Calculated properties

| crystal | system | theory | remark | result |
|---|---|---|---|---|
| amorphous phase of In-Ga-Zn-O with 3:2:1 cation stoichiometry | O atom (bonded to 2 In, 1 Ga and 1 Zn; 2.58 Å from the defect) at an O vacancy holding one H (charge +1; as H on metal; the missing O was bonded to 1 In, 2 Ga and 1 Zn; nearest metals Ga at 1.9 Å, In at 2.4 Å, Zn at 2.5 Å, Ga at 2.6 Å and Ga at 3.5 Å) | r2SCAN | such values missed their lab check; a learned potential made the glass | quadrupole coupling C_Q of ¹⁷O 1.70 MHz; field-gradient asymmetry η 0.23 |
| amorphous ternary oxide containing indium and zinc in a mole ratio of 1 to 1 | O atom (bonded to 2 In and 2 Zn; 3.86 Å from the defect) at interstitial H (charge +1; as a hydroxyl; nearest metals Zn at 2.3 Å, Zn at 2.3 Å, Zn at 2.6 Å, In at 2.6 Å and In at 2.8 Å) | r2SCAN | such values missed their lab check; a learned potential made the glass | quadrupole coupling C_Q of ¹⁷O -1.93 MHz; field-gradient asymmetry η 0.28 |
| amorphous ternary oxide containing indium and gallium in a mole ratio of 1 to 1 | O atom (bonded to 1 In and 2 Ga; 2.93 Å from the defect) at interstitial H (charge -1; as a hydroxyl; nearest metals Ga at 2.4 Å, Ga at 2.6 Å, Ga at 2.6 Å, In at 2.7 Å and In at 3.4 Å) | r2SCAN | such values missed their lab check; a learned potential made the glass; metals trap two of the electrons, and in HSE06 such forms are almost never as stable as charge +1 | quadrupole coupling C_Q of ¹⁷O 4.31 MHz; field-gradient asymmetry η 0.40 |
| amorphous ternary oxide containing indium and gallium in a mole ratio of 1 to 5 | O atom (bonded to 3 Ga; 2.66 Å from the defect) at interstitial H (charge -1; as H on metal; nearest metals Ga at 1.5 Å, Ga at 3.0 Å, Ga at 3.0 Å, Ga at 3.2 Å and Ga at 3.3 Å) | LAK on r2SCAN geometries | such values missed their lab check; a learned potential made the glass; usually not the lowest form at this charge | quadrupole coupling C_Q of ¹⁷O 6.87 MHz |
| amorphous In-Ga oxide (In:Ga = 1:2) | O atom (bonded to 1 In and 3 Ga; 3.64 Å from the defect) at an O vacancy (charge +2; the missing O was bonded to 2 Ga; nearest metals Ga at 2.2 Å, Ga at 2.7 Å, Ga at 2.9 Å, In at 3.4 Å and In at 3.5 Å) | r2SCAN | such values missed their lab check; a learned potential made the glass | quadrupole coupling C_Q of ¹⁷O -4.32 MHz; field-gradient asymmetry η 0.35 |
| amorphous ternary oxide containing gallium and zinc in a mole ratio of 1 to 1 | O atom (bonded to 2 Ga and 1 Zn; 3.42 Å from the defect) at interstitial H (charge -1; as H on metal; nearest metals Ga at 1.5 Å, Zn at 2.8 Å, Zn at 2.9 Å, Ga at 3.1 Å and Ga at 3.2 Å) | HSE06 on r2SCAN geometries | such values missed their lab check; a learned potential made the glass; usually not the lowest form at this charge | quadrupole coupling C_Q of ¹⁷O 6.41 MHz |
| amorphous ternary oxide containing gallium and zinc in a mole ratio of 5 to 1 | O atom (bonded to 2 Ga and 1 Zn; 2.66 Å from the defect) at an O vacancy (charge 0; the missing O was bonded to 2 Ga and 1 Zn; nearest metals Ga at 1.2 Å, Ga at 1.6 Å, Zn at 2.5 Å, Ga at 3.1 Å and Ga at 3.3 Å) | HSE06 on r2SCAN geometries | such values missed their lab check; a learned potential made the glass | quadrupole coupling C_Q of ¹⁷O -2.92 MHz |
| amorphous Ga-Zn oxide (Ga:Zn = 1:5) | O atom (bonded to 1 Ga and 3 Zn; to 1 Ga and 2 Zn without the defect; 2.70 Å from the defect) at interstitial H (charge -1; as H on metal; nearest metals Zn at 1.7 Å, Zn at 2.0 Å, Zn at 2.4 Å, Zn at 2.5 Å and Zn at 2.9 Å) | HSE06 on r2SCAN geometries | such values missed their lab check; a learned potential made the glass; usually not the lowest form at this charge | quadrupole coupling C_Q of ¹⁷O 3.38 MHz |
| amorphous In-Zn oxide (In:Zn = 2:1) | O atom (bonded to 3 In; 2.74 Å from the defect) at interstitial H (charge +1; as a hydroxyl; nearest metals In at 2.6 Å, In at 2.6 Å, In at 2.6 Å, In at 2.7 Å and Zn at 2.8 Å) | r2SCAN | such values missed their lab check; a learned potential made the glass; includes a lasting rearrangement of the glass | quadrupole coupling C_Q of ¹⁷O 4.93 MHz; field-gradient asymmetry η 0.30 |
| amorphous ternary oxide containing gallium and zinc in a mole ratio of 1 to 2 | O atom (bonded to 1 Ga and 2 Zn; 3.08 Å from the defect) at interstitial H (charge -1; as H on metal; nearest metals Zn at 1.6 Å, Zn at 1.6 Å, Ga at 3.0 Å, Zn at 3.5 Å and Zn at 3.6 Å) | r2SCAN | such values missed their lab check; a learned potential made the glass; usually not the lowest form at this charge; includes a lasting rearrangement of the glass | quadrupole coupling C_Q of ¹⁷O 4.65 MHz; field-gradient asymmetry η 0.52 |
| amorphous In-Ga-Zn oxide (In:Ga:Zn = 2:3:1) | O atom (bonded to 3 Ga at 1.82 to 1.96 Å), defect-free, quenched sample 5 | r2SCAN with semicore states | such values missed their lab check; a learned potential made the glass | quadrupole coupling C_Q of ¹⁷O 4.28 MHz |
| amorphous ternary oxide containing indium and zinc in a mole ratio of 5 to 1 | O atom (bonded to 4 In at 2.14 to 2.27 Å), melt-quench model no. 6, without defects | r2SCAN with semicore states | such values missed their lab check; a learned potential made the glass | quadrupole coupling C_Q of ¹⁷O 0.89 MHz |
| amorphous phase of In-Ga-Zn-O with 2:1:3 cation stoichiometry | O atom (bonded to 2 In, 1 Ga and 1 Zn at 1.84 to 2.30 Å), melt-quench model no. 5, without defects | r2SCAN with semicore states | such values missed their lab check; a learned potential made the glass; the sign means little, as η is near 1 | quadrupole coupling C_Q of ¹⁷O -2.46 MHz |
| amorphous phase of In-Ga-Zn-O with 1:1:2 cation stoichiometry | O atom (bonded to 3 In and 1 Zn; 3.89 Å from the defect) at an O vacancy holding one H (charge -1; as H on metal; the missing O was bonded to 1 In, 1 Ga and 1 Zn; nearest metals Ga at 1.7 Å, In at 2.2 Å, Zn at 2.4 Å, Zn at 3.1 Å and Zn at 3.2 Å) | r2SCAN | such values missed their lab check; a learned potential made the glass; it may ionize in a larger cell; metals trap two of the electrons, and in HSE06 such forms are almost never as stable as charge +1 | quadrupole coupling C_Q of ¹⁷O 2.69 MHz; field-gradient asymmetry η 0.65 |
| amorphous ternary oxide containing gallium and zinc in a mole ratio of 2 to 1 | O atom (bonded to 2 Ga and 1 Zn; 1.81 Å from the defect) at an O vacancy with one H 4.1 Å away (charge -1; as H on metal; the missing O was bonded to 2 Ga and 1 Zn; the metals nearest to the vacant site are Zn at 1.3 Å, Ga at 1.4 Å, Ga at 2.5 Å, Ga at 3.3 Å and Ga at 3.7 Å) | LAK on r2SCAN geometries | such values missed their lab check; a learned potential made the glass; metals trap two of the electrons; includes a lasting rearrangement of the glass | quadrupole coupling C_Q of ¹⁷O 4.80 MHz |
| amorphous phase of In-Ga-Zn-O with 1:4:1 cation stoichiometry | O atom (bonded to 3 Ga; 2.90 Å from the defect) at an O vacancy (charge 0; the missing O was bonded to 3 Ga; nearest metals Ga at 1.5 Å, Ga at 1.7 Å, Ga at 2.5 Å, Ga at 3.3 Å and Ga at 3.5 Å) | HSE06 on r2SCAN geometries | such values missed their lab check; a learned potential made the glass | quadrupole coupling C_Q of ¹⁷O 4.54 MHz |